| Compound | Functional | Remark | Result |
|---|---|---|---|
| amorphous 81.7TiO₂–18.3Bi₂O₃ (mol%) | r2SCAN+rVV10 | a learned potential made the glass | harmonic specific heat at 500 K 0.500 J g⁻¹ K⁻¹; harmonic specific heat at 600 K 0.517 J g⁻¹ K⁻¹ |
| amorphous Co₆₅B₂₅Fe₅P₅ alloy | DFT (r2SCAN) | a learned potential made the glass | harmonic specific heat at 500 K 0.514 J g⁻¹ K⁻¹; harmonic specific heat at 600 K 0.524 J g⁻¹ K⁻¹ |
| a-Ge₄₆Ga₁₂Sb₁₁Se₃₁ | r2SCAN+rVV10 | a learned potential made the glass | harmonic specific heat at 500 K 0.307 J g⁻¹ K⁻¹; harmonic specific heat at 600 K 0.309 J g⁻¹ K⁻¹ |
| amorphous 66Al₂O₃–34La₂O₃ (mol%) | r2SCAN+rVV10 | a learned potential made the glass | harmonic specific heat at 100 K 0.192 J g⁻¹ K⁻¹; harmonic specific heat at 150 K 0.295 J g⁻¹ K⁻¹; harmonic specific heat at 200 K 0.380 J g⁻¹ K⁻¹; harmonic specific heat at 250 K 0.446 J g⁻¹ K⁻¹; harmonic specific heat at 300 K 0.497 J g⁻¹ K⁻¹; harmonic specific heat at 400 K 0.565 J g⁻¹ K⁻¹ |
| amorphous Ge70Zr30 oxide | r2SCAN+rVV10 | a learned potential made the glass | harmonic specific heat at 500 K 0.588 J g⁻¹ K⁻¹; harmonic specific heat at 600 K 0.613 J g⁻¹ K⁻¹ |
| amorphous 39.7Al₂O₃–32.8Lu₂O₃–27.6HfO₂ (mol%) | r2SCAN+rVV10 | a learned potential made the glass | harmonic specific heat at 500 K 0.424 J g⁻¹ K⁻¹; harmonic specific heat at 600 K 0.441 J g⁻¹ K⁻¹ |
| amorphous 55HfO₂–45ZrO₂ (mol%) | r2SCAN+rVV10 | a learned potential made the glass | harmonic specific heat at 500 K 0.391 J g⁻¹ K⁻¹; harmonic specific heat at 600 K 0.403 J g⁻¹ K⁻¹ |
| amorphous 34.8Nb₂O₅–43.5HfO₂–10.1Ta₂O₅–11.6TiO₂ (mol%) | r2SCAN+rVV10 | a learned potential made the glass | harmonic specific heat at 500 K 0.442 J g⁻¹ K⁻¹; harmonic specific heat at 600 K 0.458 J g⁻¹ K⁻¹ |
| a-P₁₀Se₇₇S₁₃ | r2SCAN+rVV10 | a learned potential made the glass | harmonic specific heat at 500 K 0.356 J g⁻¹ K⁻¹; harmonic specific heat at 600 K 0.359 J g⁻¹ K⁻¹ |
| amorphous 67.1SiO₂–9.2Al₂O₃–17.3TiO₂–6.4B₂O₃ (mol%) | r2SCAN+rVV10 | a learned potential made the glass; the cells have voids | harmonic specific heat at 100 K 0.268 J g⁻¹ K⁻¹; harmonic specific heat at 150 K 0.418 J g⁻¹ K⁻¹; harmonic specific heat at 200 K 0.545 J g⁻¹ K⁻¹; harmonic specific heat at 250 K 0.651 J g⁻¹ K⁻¹; harmonic specific heat at 300 K 0.739 J g⁻¹ K⁻¹; harmonic specific heat at 400 K 0.872 J g⁻¹ K⁻¹ |
| a-Sb₄₇Se₅₃ | r2SCAN+rVV10 | a learned potential made the glass | harmonic specific heat at 100 K 0.196 J g⁻¹ K⁻¹; harmonic specific heat at 150 K 0.223 J g⁻¹ K⁻¹; harmonic specific heat at 200 K 0.235 J g⁻¹ K⁻¹; harmonic specific heat at 250 K 0.240 J g⁻¹ K⁻¹; harmonic specific heat at 300 K 0.244 J g⁻¹ K⁻¹; harmonic specific heat at 400 K 0.247 J g⁻¹ K⁻¹ |
| amorphous Co₈₁Sc₁₂B₇ alloy | DFT (r2SCAN) | a learned potential made the glass | harmonic specific heat at 100 K 0.247 J g⁻¹ K⁻¹; harmonic specific heat at 150 K 0.333 J g⁻¹ K⁻¹; harmonic specific heat at 200 K 0.379 J g⁻¹ K⁻¹; harmonic specific heat at 250 K 0.405 J g⁻¹ K⁻¹; harmonic specific heat at 300 K 0.421 J g⁻¹ K⁻¹; harmonic specific heat at 400 K 0.438 J g⁻¹ K⁻¹ |
| amorphous 38.8Ta₂O₅–45TiO₂–16.3Al₂O₃ (mol%) | r2SCAN+rVV10 | a learned potential made the glass | harmonic specific heat at 100 K 0.153 J g⁻¹ K⁻¹; harmonic specific heat at 150 K 0.235 J g⁻¹ K⁻¹; harmonic specific heat at 200 K 0.300 J g⁻¹ K⁻¹; harmonic specific heat at 250 K 0.351 J g⁻¹ K⁻¹; harmonic specific heat at 300 K 0.389 J g⁻¹ K⁻¹; harmonic specific heat at 400 K 0.441 J g⁻¹ K⁻¹ |
| a-Al₀.₇Si₀.₁₄Hf₀.₀₉La₀.₀₇O₁.₂₅₆N₀.₂₃₉ | r2SCAN+rVV10 | a learned potential made the glass | harmonic specific heat at 100 K 0.182 J g⁻¹ K⁻¹; harmonic specific heat at 150 K 0.304 J g⁻¹ K⁻¹; harmonic specific heat at 200 K 0.410 J g⁻¹ K⁻¹; harmonic specific heat at 250 K 0.497 J g⁻¹ K⁻¹; harmonic specific heat at 300 K 0.566 J g⁻¹ K⁻¹; harmonic specific heat at 400 K 0.662 J g⁻¹ K⁻¹ |
| amorphous Sn62Zn24Hf14 oxide | r2SCAN+rVV10 | a learned potential made the glass | harmonic specific heat at 100 K 0.159 J g⁻¹ K⁻¹; harmonic specific heat at 150 K 0.234 J g⁻¹ K⁻¹; harmonic specific heat at 200 K 0.293 J g⁻¹ K⁻¹; harmonic specific heat at 250 K 0.337 J g⁻¹ K⁻¹; harmonic specific heat at 300 K 0.369 J g⁻¹ K⁻¹; harmonic specific heat at 400 K 0.410 J g⁻¹ K⁻¹ |
| amorphous Al56Ti29Sc15 oxide | r2SCAN+rVV10 | a learned potential made the glass | harmonic specific heat at 500 K 0.908 J g⁻¹ K⁻¹; harmonic specific heat at 600 K 0.950 J g⁻¹ K⁻¹ |
| amorphous 43.3Ta₂O₅–37.3GeO₂–13.4ZnO–6Al₂O₃ (mol%) | r2SCAN+rVV10 | a learned potential made the glass | harmonic specific heat at 100 K 0.148 J g⁻¹ K⁻¹; harmonic specific heat at 150 K 0.217 J g⁻¹ K⁻¹; harmonic specific heat at 200 K 0.271 J g⁻¹ K⁻¹; harmonic specific heat at 250 K 0.312 J g⁻¹ K⁻¹; harmonic specific heat at 300 K 0.344 J g⁻¹ K⁻¹; harmonic specific heat at 400 K 0.388 J g⁻¹ K⁻¹ |
| amorphous La48Hf44Zr8 oxide | r2SCAN+rVV10 | a learned potential made the glass | harmonic specific heat at 500 K 0.349 J g⁻¹ K⁻¹; harmonic specific heat at 600 K 0.359 J g⁻¹ K⁻¹ |
| amorphous B55Si24Y21 oxide | r2SCAN+rVV10 | a learned potential made the glass | harmonic specific heat at 100 K 0.259 J g⁻¹ K⁻¹; harmonic specific heat at 150 K 0.388 J g⁻¹ K⁻¹; harmonic specific heat at 200 K 0.497 J g⁻¹ K⁻¹; harmonic specific heat at 250 K 0.588 J g⁻¹ K⁻¹; harmonic specific heat at 300 K 0.665 J g⁻¹ K⁻¹; harmonic specific heat at 400 K 0.786 J g⁻¹ K⁻¹ |
| a-B₄₀Mo₃₇W₁₃N₁₀ | DFT (r2SCAN) | a learned potential made the glass | harmonic specific heat at 100 K 0.130 J g⁻¹ K⁻¹; harmonic specific heat at 150 K 0.188 J g⁻¹ K⁻¹; harmonic specific heat at 200 K 0.231 J g⁻¹ K⁻¹; harmonic specific heat at 250 K 0.265 J g⁻¹ K⁻¹; harmonic specific heat at 300 K 0.289 J g⁻¹ K⁻¹; harmonic specific heat at 400 K 0.321 J g⁻¹ K⁻¹ |
| amorphous Si63Al37 oxynitride with 24% N | r2SCAN+rVV10 | a learned potential made the glass | harmonic specific heat at 100 K 0.227 J g⁻¹ K⁻¹; harmonic specific heat at 150 K 0.386 J g⁻¹ K⁻¹; harmonic specific heat at 200 K 0.525 J g⁻¹ K⁻¹; harmonic specific heat at 250 K 0.643 J g⁻¹ K⁻¹; harmonic specific heat at 300 K 0.741 J g⁻¹ K⁻¹; harmonic specific heat at 400 K 0.886 J g⁻¹ K⁻¹ |
| amorphous Hf57Al23Mg20 oxide | r2SCAN+rVV10 | a learned potential made the glass | harmonic specific heat at 500 K 0.420 J g⁻¹ K⁻¹; harmonic specific heat at 600 K 0.436 J g⁻¹ K⁻¹ |
| amorphous 78.8SnO₂–15.8In₂O₃–5.5Al₂O₃ (mol%) | r2SCAN+rVV10 | a learned potential made the glass | harmonic specific heat at 100 K 0.159 J g⁻¹ K⁻¹; harmonic specific heat at 150 K 0.238 J g⁻¹ K⁻¹; harmonic specific heat at 200 K 0.300 J g⁻¹ K⁻¹; harmonic specific heat at 250 K 0.348 J g⁻¹ K⁻¹; harmonic specific heat at 300 K 0.383 J g⁻¹ K⁻¹; harmonic specific heat at 400 K 0.427 J g⁻¹ K⁻¹ |
| a-C₆₆B₃₄ (density 2.006 g/cm³) | r2SCAN+rVV10 | a learned potential made the glass | harmonic specific heat at 500 K 1.44 J g⁻¹ K⁻¹; harmonic specific heat at 600 K 1.60 J g⁻¹ K⁻¹ |
| amorphous Hf73La21Ti6 oxide | r2SCAN+rVV10 | a learned potential made the glass | harmonic specific heat at 500 K 0.337 J g⁻¹ K⁻¹; harmonic specific heat at 600 K 0.347 J g⁻¹ K⁻¹ |
| amorphous In11Sn7Se52Te30 | r2SCAN+rVV10 | a learned potential made the glass | harmonic specific heat at 500 K 0.246 J g⁻¹ K⁻¹; harmonic specific heat at 600 K 0.247 J g⁻¹ K⁻¹ |
| amorphous Hf37La31Al25Zr7 oxynitride with 22% N | r2SCAN+rVV10 | a learned potential made the glass | harmonic specific heat at 100 K 0.144 J g⁻¹ K⁻¹; harmonic specific heat at 150 K 0.210 J g⁻¹ K⁻¹; harmonic specific heat at 200 K 0.262 J g⁻¹ K⁻¹; harmonic specific heat at 250 K 0.301 J g⁻¹ K⁻¹; harmonic specific heat at 300 K 0.330 J g⁻¹ K⁻¹; harmonic specific heat at 400 K 0.367 J g⁻¹ K⁻¹ |
| amorphous Zr₆₃Al₂₂Cu₁₅ alloy | DFT (r2SCAN) | a learned potential made the glass | harmonic specific heat at 100 K 0.221 J g⁻¹ K⁻¹; harmonic specific heat at 150 K 0.274 J g⁻¹ K⁻¹; harmonic specific heat at 200 K 0.300 J g⁻¹ K⁻¹; harmonic specific heat at 250 K 0.314 J g⁻¹ K⁻¹; harmonic specific heat at 300 K 0.322 J g⁻¹ K⁻¹; harmonic specific heat at 400 K 0.330 J g⁻¹ K⁻¹ |
| amorphous Ge47Sb19Se34 | r2SCAN+rVV10 | a learned potential made the glass | harmonic specific heat at 100 K 0.209 J g⁻¹ K⁻¹; harmonic specific heat at 150 K 0.248 J g⁻¹ K⁻¹; harmonic specific heat at 200 K 0.267 J g⁻¹ K⁻¹; harmonic specific heat at 250 K 0.277 J g⁻¹ K⁻¹; harmonic specific heat at 300 K 0.283 J g⁻¹ K⁻¹; harmonic specific heat at 400 K 0.289 J g⁻¹ K⁻¹ |
| a-Al₀.₇₃Hf₀.₂₇O₁.₂₅₁N₀.₂₅₆ | r2SCAN+rVV10 | a learned potential made the glass | harmonic specific heat at 500 K 0.581 J g⁻¹ K⁻¹; harmonic specific heat at 600 K 0.609 J g⁻¹ K⁻¹ |
| amorphous 68SnO₂–32ZnO (mol%) | r2SCAN+rVV10 | a learned potential made the glass | harmonic specific heat at 500 K 0.467 J g⁻¹ K⁻¹; harmonic specific heat at 600 K 0.482 J g⁻¹ K⁻¹ |
| amorphous 92SiO₂–8TiO₂ (mol%) | r2SCAN+rVV10 | a learned potential made the glass | harmonic specific heat at 100 K 0.258 J g⁻¹ K⁻¹; harmonic specific heat at 150 K 0.406 J g⁻¹ K⁻¹; harmonic specific heat at 200 K 0.530 J g⁻¹ K⁻¹; harmonic specific heat at 250 K 0.635 J g⁻¹ K⁻¹; harmonic specific heat at 300 K 0.724 J g⁻¹ K⁻¹; harmonic specific heat at 400 K 0.860 J g⁻¹ K⁻¹ |